First-principles data

Q: What does r2SCAN give for Sr4In2N(101) surface (No. 141)?
A: The work function is 2.43 eV.